Computed values

## NH2/NH-terminated amorphous Si3N4 (4.3 NH2/nm², 4.3 NH/nm²), reaction N-H* + HfCl4 → N-HfCl3* + HCl at a full inhibitor layer of benzoic acid (bound by PhCOOH + NH2* → C7H5O2* + NH3; 4.3 per nm²), 10 Pa gas pressure, 1.16 nm² cell
transition-state theory on rev-vdW-DF2//r2SCAN+rVV10 results
remark: not checked against measurements; from a constrained structure, not a true saddle; its edge-sharing tetrahedra may be unusually reactive; one patch of a glass that a learned potential made; the slab has a lower form; with estimated vibrations
log10 of the forward rate constant from the adsorbed state (s⁻¹) at 250 °C: -20.2